Simulation summary

trigonal VSnSe$_4$ (space group P-3m1, no. 164) by r²SCAN => density of states within about 0.2 eV of the Fermi level 0.443 states/eV per atom, spin polarisation near the Fermi level 71.53 %, largest spin moment on one atom 1.531 μB
TlCuTiN2 (space group P-4m2) by r²SCAN => density of states within about 0.2 eV of the Fermi level 0.188 states/eV per atom
trigonal HfTaAlC (space group P-3m1, no. 164), lattice fixed to that of TiTaAlC by PBE => density of states within about 0.2 eV of the Fermi level 0.315 states/eV per atom
cubic MoPtSi (space group F-43m, no. 216) by LDA => density of states within about 0.2 eV of the Fermi level 1.212 states/eV per atom, mean Fermi velocity 2.574 10⁵ m/s, shear modulus (Hill average) 7.77 GPa, Young's modulus (Hill average) 23.03 GPa, elastic constant C11 220.7 GPa, elastic constant C12 212.6 GPa
TiVC2 (space group R-3m), on the lattice of TiTaC2 by r2SCAN+rVV10 => density of states within about 0.2 eV of the Fermi level 0.440 states/eV per atom
cubic La$_2$CrNiO$_6$ (space group Fm-3m, no. 225) by PBEsol => density of states within about 0.2 eV of the Fermi level 0.638 states/eV per atom, spin polarisation near the Fermi level 99.98 %, largest spin moment on one atom 2.096 μB
hexagonal MoVSe$_4$ (space group P-6m2, no. 187) by PBE => density of states within about 0.2 eV of the Fermi level 0.214 states/eV per atom, spin polarisation near the Fermi level -30.90 %, largest spin moment on one atom 0.858 μB
hexagonal tungsten phosphide (space group P-6m2, no. 187) by PBEsol => density of states within about 0.2 eV of the Fermi level 0.380 states/eV per atom, mean Fermi velocity 6.846 10⁵ m/s, Drude plasma energy (mean over directions) 6.009 eV, Drude plasma energy (in the basal plane) 5.638 eV, Drude plasma energy (along c) 6.690 eV, resistivity times mean free path, ρλ (mean over directions) 10.31 10⁻¹⁶ Ω m²
NiSe (space group Fm-3m) by rSCAN => density of states within about 0.2 eV of the Fermi level 0.649 states/eV per atom, mean Fermi velocity 7.549 10⁵ m/s
orthorhombic PdPt$_2$Ni (space group Pmmm, no. 47) by PBE => density of states within about 0.2 eV of the Fermi level 1.569 states/eV per atom, mean Fermi velocity 2.672 10⁵ m/s, spin polarisation near the Fermi level -41.27 %, largest spin moment on one atom 0.875 μB
cubic perovskite CaNbO$_3$ by LDA (remark: doubtful) => density of states within about 0.2 eV of the Fermi level 0.235 states/eV per atom
fcc palladium by r²SCAN => density of states within about 0.2 eV of the Fermi level 2.074 states/eV per atom, mean Fermi velocity 2.918 10⁵ m/s, melting point 1531 K; vs measured: melting point 1554 °C (freezing point)
trigonal HfNb$_3$Mo$_2$C$_3$ (space group P3m1, no. 156) by revTPSS => density of states within about 0.2 eV of the Fermi level 0.487 states/eV per atom
Cr4GaAlC2 (space group P-6m2) by optB88-vdW => density of states within about 0.2 eV of the Fermi level 0.804 states/eV per atom
monoclinic Ta$_2$Nb$_2$Si$_3$Ge (space group Pm, no. 6) by LDA => density of states within about 0.2 eV of the Fermi level 0.409 states/eV per atom
hexagonal Li$_4$CuAsF$_3$ (space group P6/mmm, no. 191), +1.5% uniaxial strain parallel to [0001] by LDA => density of states within about 0.2 eV of the Fermi level 0.450 states/eV per atom